* Cu3Au-type La3In: r²SCAN formation energy -0.39 eV/atom
* tetragonal Ti2PdZn (space group P4/mmm): GGA-PBE formation energy -0.33 eV/atom